Relaxed structures from a DFT study of Sn on Zn's site in ZnS (F-43m)

They can include metastable forms, forms that only their symmetry keeps from distorting, and reference structures, such as a clean host or a free molecule. Many lattices were held, and may come from another functional. Learned potentials proposed many of the starting structures, and made any amorphous part.

A supercell with the defect (108 S, 1 Sn and 107 Zn atoms, charge +2), relaxed in r2SCAN:
216
Lattice="0 16.1704 0 -16.1704 0 0 0 0 16.1704" pbc="T T T"
Zn -10.744 0 0
Zn -5.426 0 0.001
Sn 0 0 0.001
Zn -8.085 2.704 0
Zn -5.405 5.405 0.002
Zn 0 5.426 0
Zn -13.466 8.085 0
Zn -8.085 8.085 0
Zn -2.704 8.085 0
Zn 0 10.744 0
Zn -10.766 10.765 0.002
Zn -8.085 13.466 0
Zn -2.777 2.777 0.068
Zn -13.392 13.393 0.069
S -9.426 1.35 1.349
S -4.06 1.347 1.347
S -6.739 4.046 1.346
S -1.347 4.06 1.347
S -14.821 6.744 1.349
S -9.431 6.74 1.35
S -4.046 6.739 1.346
S -12.124 9.431 1.346
S -6.74 9.431 1.35
S -1.35 9.427 1.349
S -14.823 12.11 1.347
S -9.431 12.124 1.346
S -12.11 14.823 1.347
S -6.743 14.821 1.35
S -14.773 1.397 1.396
S -12.121 4.049 1.359
S -4.049 12.121 1.359
S -1.397 14.773 1.398
Zn -8.085 0 2.704
Zn -10.757 2.7 2.7
Zn -5.416 2.714 2.714
Zn -13.47 5.414 2.7
Zn -8.085 5.397 2.7
Zn -2.714 5.416 2.714
Zn -10.774 8.085 2.7
Zn -5.397 8.085 2.7
Zn 0 8.085 2.704
Zn -13.457 10.754 2.714
Zn -8.086 10.773 2.7
Zn -2.701 10.756 2.7
Zn -10.754 13.456 2.714
Zn -5.414 13.47 2.701
Zn -2.778 0.068 2.778
Zn -0.068 2.777 2.777
Zn -16.102 13.392 2.778
Zn -13.393 16.101 2.778
S -6.739 1.346 4.046
S -12.121 1.359 4.049
S -14.811 4.049 4.049
S -9.43 4.045 4.045
S -4.043 4.043 4.043
S -12.125 6.74 4.045
S -6.738 6.738 4.044
S -1.346 6.739 4.046
S -14.825 9.431 4.046
S -9.432 9.433 4.044
S -4.045 9.43 4.045
S -12.128 12.128 4.043
S -6.74 12.125 4.045
S -1.36 12.121 4.049
S -9.431 14.825 4.046
S -4.049 14.811 4.049
S -1.347 1.347 4.06
S -14.823 14.823 4.06
Zn -5.405 0.002 5.405
Zn 0 0 5.426
Zn -13.47 2.7 5.413
Zn -8.085 2.7 5.397
Zn -2.714 2.714 5.416
Zn -10.776 5.395 5.395
Zn -5.397 5.396 5.396
Zn -0.002 5.405 5.405
Zn -13.47 8.086 5.397
Zn -8.085 8.085 5.394
Zn -2.7 8.084 5.397
Zn -16.168 10.765 5.405
Zn -10.774 10.774 5.396
Zn -5.395 10.775 5.395
Zn -13.457 13.457 5.416
Zn -8.086 13.47 5.397
Zn -2.701 13.47 5.414
Zn -10.766 16.168 5.405
S -14.821 1.35 6.743
S -4.046 1.346 6.739
S -9.431 1.35 6.739
S -12.125 4.045 6.74
S -6.738 4.044 6.738
S -1.346 4.046 6.739
S -14.82 6.74 6.739
S -9.432 6.738 6.738
S -4.044 6.738 6.738
S -12.126 9.433 6.738
S -6.738 9.432 6.738
S -1.35 9.431 6.74
S -14.825 12.124 6.739
S -9.432 12.126 6.738
S -4.045 12.125 6.741
S -12.124 14.825 6.739
S -6.74 14.82 6.74
S -1.35 14.821 6.744
Zn -13.466 0 8.085
Zn -8.085 0 8.085
Zn -2.704 0 8.086
Zn -10.773 2.7 8.085
Zn -5.397 2.7 8.085
Zn 0 2.704 8.085
Zn -13.47 5.397 8.085
Zn -8.085 5.394 8.085
Zn -2.7 5.397 8.085
Zn -10.777 8.085 8.085
Zn -5.394 8.085 8.085
Zn 0 8.085 8.085
Zn -13.47 10.774 8.085
Zn -8.085 10.777 8.085
Zn -2.7 10.773 8.086
Zn -10.774 13.47 8.085
Zn -5.397 13.47 8.086
Zn 0 13.466 8.086
S -12.124 1.346 9.431
S -1.349 1.35 9.427
S -6.739 1.35 9.431
S -14.824 4.046 9.431
S -9.432 4.044 9.432
S -4.045 4.045 9.43
S -12.126 6.738 9.432
S -6.738 6.738 9.432
S -1.35 6.74 9.431
S -14.82 9.431 9.431
S -9.432 9.432 9.432
S -4.044 9.432 9.433
S -12.125 12.125 9.43
S -6.738 12.126 9.433
S -1.346 12.124 9.431
S -14.821 14.821 9.427
S -9.431 14.82 9.431
S -4.046 14.825 9.431
Zn 0 0 10.745
Zn -10.765 0.002 10.766
Zn -13.456 2.714 10.754
Zn -8.085 2.7 10.774
Zn -2.7 2.7 10.757
Zn -16.168 5.405 10.765
Zn -10.774 5.396 10.774
Zn -5.395 5.395 10.776
Zn -13.47 8.085 10.773
Zn -8.085 8.085 10.776
Zn -2.7 8.085 10.774
Zn -10.775 10.775 10.775
Zn -5.396 10.774 10.774
Zn -0.002 10.765 10.765
Zn -13.47 13.47 10.757
Zn -8.085 13.47 10.774
Zn -2.714 13.457 10.755
Zn -5.405 16.168 10.766
S -14.822 1.348 12.11
S -9.431 1.346 12.124
S -4.049 1.359 12.122
S -12.127 4.043 12.127
S -6.74 4.045 12.125
S -1.359 4.049 12.121
S -14.824 6.739 12.124
S -9.432 6.738 12.126
S -4.045 6.74 12.125
S -12.125 9.43 12.125
S -6.738 9.433 12.126
S -1.346 9.431 12.124
S -14.811 12.122 12.121
S -9.43 12.125 12.125
S -4.043 12.128 12.128
S -12.121 14.812 12.121
S -6.739 14.825 12.124
S -1.347 14.823 12.11
Zn -13.393 0.068 13.394
Zn -16.101 2.777 13.393
Zn -0.068 13.394 13.394
Zn -2.777 16.102 13.393
Zn -8.085 0 13.466
Zn -10.754 2.714 13.457
Zn -5.413 2.7 13.47
Zn -13.457 5.416 13.457
Zn -8.085 5.397 13.47
Zn -2.7 5.414 13.47
Zn -10.773 8.085 13.47
Zn -5.397 8.086 13.47
Zn 0 8.085 13.466
Zn -13.47 10.757 13.47
Zn -8.085 10.774 13.47
Zn -2.714 10.755 13.457
Zn -10.757 13.47 13.47
Zn -5.416 13.457 13.457
S -12.11 1.348 14.823
S -6.743 1.35 14.821
S -1.395 1.397 14.774
S -9.431 4.046 14.824
S -4.049 4.049 14.811
S -14.823 4.061 14.823
S -12.124 6.74 14.824
S -6.739 6.74 14.82
S -1.349 6.744 14.821
S -14.82 9.427 14.82
S -9.431 9.431 14.82
S -4.046 9.432 14.824
S -12.121 12.122 14.811
S -6.739 12.124 14.825
S -1.347 12.11 14.823
S -14.773 14.775 14.774
S -9.427 14.821 14.821
S -4.06 14.823 14.823
Zn -13.393 2.777 16.102
Zn -2.777 13.393 16.102
Zn -10.765 5.405 16.168
Zn -5.405 10.765 16.168
